First-principles data

With PET-MAD-S 1.6 (machine-learned potential), we obtain for ordered CdSe0.75Te0.25 (space group R3m, rhombohedral) a ΔHf of -0.7 eV atom⁻¹.

With HSE, we obtain for NaSrTiNbO6 (space group F-43m, cubic) a ΔHf of -3.0 eV atom⁻¹.

With RPA@r2SCAN, we obtain for MgScPdNi (space group F-43m, cubic) (remark: doubtful: it includes the strain energy of another functional's geometry) a ΔHf of -0.6 eV atom⁻¹.

Calculations on CsTlCu2F4 (space group I222, orthorhombic) with HSE yield a ΔHf of -1.8 eV atom⁻¹.

Calculations on CsAcTe2 (space group P63/mmc, hexagonal) with HSE yield a ΔHf of -1.7 eV atom⁻¹.

Calculations on Na2TaVS4 (space group P-62m, hexagonal) with SCAN (remark: doubtful: it includes the strain energy of another functional's geometry) yield a ΔHf of -1.3 eV atom⁻¹.

With rVV10, we obtain for C12H18Cd2Cl4N6Se2 (space group P-1, triclinic) a ΔHf of -0.3 eV atom⁻¹.

With r2SCAN+D4, we obtain for C2HgN2Te2 (space group C2/m) a ΔHf of 0.4 eV atom⁻¹.

Calculations on La3PbB (space group Pm-3m, cubic) with r²SCAN yield a ΔHf of -0.4 eV atom⁻¹.

With optB88-vdW, we obtain for Mo3InO9 (space group P6mm, hexagonal) (remark: doubtful: it includes the strain energy of another functional's geometry) a ΔHf of -2.1 eV atom⁻¹.

Calculations on MoRhCu4 (space group F-43m) with r2SCAN-L yield a ΔHf of 0.1 eV atom⁻¹.

Calculations on Cs2TeAt6 (space group I4/mmm, tetragonal) with HSE yield a ΔHf of -1.1 eV atom⁻¹.

With r²SCAN, we obtain for In2Si2O7 (space group P21/m, monoclinic) a ΔHf of -2.5 eV atom⁻¹.

With r²SCAN, we obtain for CdGa4P4Se (space group R3m, rhombohedral) a ΔHf of -0.5 eV atom⁻¹.

With r²SCAN, we obtain for ordered AlSb0.5As0.5 (space group R-3m, rhombohedral) a ΔHf of -0.2 eV atom⁻¹.

With MACE-MPA-0 (machine-learned potential), we obtain for MnFe2PtNi2 (space group P4mm) a ΔHf of -0.1 eV atom⁻¹.

Calculations on Cu3PSe4 (space group I-42m, tetragonal) with HSE yield a ΔHf of -0.3 eV atom⁻¹.

Calculations on TaW2Al5 (space group P4/mmm, tetragonal) with PET-MAD-S 1.6 (machine-learned potential) yield a ΔHf of -0.1 eV atom⁻¹.

Calculations on AlPb2NbO6 (space group Amm2) with r²SCAN yield a ΔHf of -2.4 eV atom⁻¹.

With RPA@PBEsol, we obtain for inverse Heusler Mn2CoSi (space group F-43m) (remark: doubtful: it includes the strain energy of another functional's geometry) a ΔHf of -0.3 eV atom⁻¹.

With rMS-RPBEl, we obtain for Bi2Te3O10 (space group C2/c) (remark: doubtful: it includes the strain energy of another functional's geometry) a ΔHf of -0.9 eV atom⁻¹.

Calculations on Ca4TiSiO8 (space group Cmmm) with r²SCAN yield a ΔHf of -3.3 eV atom⁻¹.

Calculations on ordered Sc0.5Ga0.25Al0.25N (space group Cm, monoclinic) with PET-OMAD-S+D3(BJ) (machine-learned potential) yield a ΔHf of -1.5 eV atom⁻¹.

With HSE, we obtain for BaPt4Ag (space group F-43m) a ΔHf of -0.5 eV atom⁻¹.